First-principles data

HSE06 predicts that HfAg2Ba2S5 [C2/m] has a calculated band gap of 1.3 eV.

HSE06 predicts that Zr8Mg [P6/mmm] has a calculated band gap of 0.0 eV.

LMBJ gives Xe [P6_3/mmc] (at 8 GPa) a calculated band gap of 7.3 eV. In the lab, Xe (fcc, Fm-3m) at ambient pressure shows a band gap of 9.3 eV.

HSE06+D3(BJ) predicts that PtV2Se6 [C2/m] (spins ferromagnetic) has a calculated band gap of 0.0 eV.